Computed values

harmonic transition-state theory on optB88-vdW//rev-vdW-DF2 predicts that CH3N* → CH3* + N* on Mo(321) (remark: the same calculation in rev-vdW-DF2 missed its lab check on barriers) has a log10 of the forward rate constant in s⁻¹ (200 °C) of -2.4, a log10 of the forward rate constant in s⁻¹ (300 °C) of 0.2, a log10 of the forward rate constant in s⁻¹ (400 °C) of 2.1 and a log10 of the backward rate constant in s⁻¹ (300 °C, per site at unit coverages) of -6.3.

r²SCAN+rVV10 gives a loss peak (mostly the O-H stretch of weakly hydrogen-bonded OH bonded to Si; the higher in wavenumber of 2 such) in the infrared difference spectrum (after less before, reacting groups only, field normal to the surface, 20 cm-1 line width) of the step Hf-O-H* + HfCl4 → Hf-O-HfCl3* + HCl (earlier: HfCl4 binds at O-H and loses Cl as HCl, then H2O replaces the grafted group's Cl with OH, releasing HCl (three times)) on α-cristobalite SiO2(101) surface with 4.9 single silanol groups per nm² (1.6 nm² cell) (remark: such values missed their lab check in r2SCAN+rVV10; the product may have lower forms) a harmonic wavenumber of 3750 cm-1.

scalar-relativistic LDA predicts that an isolated pair of neutral Ca and I atoms (lowest electronic state found, relative to the separate atoms) (remark: not checked against measurements) has an interaction energy (0.25 Å apart) of 10811.9 eV, an interaction energy (0.3 Å apart) of 7034.0 eV, an interaction energy (0.35 Å apart) of 4743.5 eV, an interaction energy (0.4 Å apart) of 3333.0 eV, an interaction energy (0.45 Å apart) of 2426.6 eV and an interaction energy (0.5 Å apart) of 1817.0 eV.

optB88-vdW//r²SCAN+rVV10 predicts that the reaction AlMe2(OiPr) → AlMe(OiPr)* + Me* (AlMe2(OiPr) = isopropoxodimethylaluminium) at a full inhibitor layer of acetic acid (bound by AcOH → C2H3O2* + ½ H2; 7.6 per nm²), less one molecule per cell, on bare Ru(0001) slab (1.57 nm² cell) (remark: not checked against measurements; from a constrained structure, not a true saddle) has a transition-state energy (relative to the separated reactants) of 0.03 eV and an activation barrier (from the adsorbed state) of 0.97 eV.

PBE0-D3(BJ)/SMD//B3LYP-D4 predicts that Si–O bond cleavage in SiF3-OGe(OH)3 (a cluster model of SiGe oxide) by H3PO4 in aqueous solution (3 further explicit waters, etchant at 1 mol/L, associative path) (remark: this method missed its lab check) has a Gibbs energy of the reactant complex relative to the separated reactants (25 °C) of 14.2 kJ/mol, a Gibbs energy of the first intermediate relative to the separated reactants (adduct, 25 °C) of 7.1 kJ/mol, a Gibbs energy of the second transition state relative to the separated reactants (Si-O forms, 25 °C) of 23.7 kJ/mol, a Gibbs energy of the second intermediate relative to the separated reactants (adduct, 25 °C) of 16.1 kJ/mol, a Gibbs energy of the third transition state relative to the separated reactants (H transfer, 25 °C) of 27.6 kJ/mol and a Gibbs energy of the third intermediate relative to the separated reactants (adduct, 25 °C) of 25.4 kJ/mol.

rev-vdW-DF2 gives the reaction chain-C6* → 2 CCC* on Al-terminated γ-TiAl(110) (chain-C6: a chain of bare carbon atoms) (remark: this method missed its lab check) an activation barrier from the adsorbed reactant of 1.38 eV.

r2SCAN predicts that an O atom (bonded to 4 In; 2.75 Å from the defect) at interstitial H (charge -1; as a hydroxyl; nearest metals Ga at 2.4 Å, In at 2.8 Å, In at 3.0 Å, In at 3.1 Å and In at 3.1 Å) in non-crystalline In–Ga–Zn oxide with [In]:[Ga]:[Zn] = 10:1:1 (remark: not checked against measurements; a learned potential made the glass; metals trap two of the electrons, and in HSE06 such forms are almost never as stable as charge +1; includes a lasting rearrangement of the glass; without the cell's charged background, about 0.2 eV higher per unit of positive charge; with the core hole its sign may differ) has an initial-state O 1s binding-energy shift (relative to its element's mean in the defect-free film) of -0.37 eV and an initial-state O 1s binding-energy shift (relative to the same atom without the defect) of -0.08 eV.

DD-PBE0 predicts that O at an interstitial site in amorphous In-Ga-Zn oxide (In:Ga:Zn = 2:1:1 at. ratio) (at a site where it rests at charge 0 as a peroxide ion, with O bonded to In at 2.25 Å, In at 2.38 Å, In at 2.43 Å, and O bonded to In at 2.27 Å, Ga at 2.34 Å, In at 2.47 Å, Fermi level at the conduction band minimum, against ½O2) (remark: a learned potential made the glass; not checked against measurements, and a related check on crystals missed; a single hole may be bound too weakly; one site in one model; includes a lasting rearrangement of the glass) has a formation energy (charge -1) of -0.14 eV.